At the PET-OMAD-S (machine-learned potential) level, antifluorite Rb2Te [Fm-3m] shows a longitudinal sound speed in the polycrystalline material of 2.477 km/s, a polycrystalline shear wave velocity of 1.338 km/s and an elastic Debye temperature θD of 120.8 K.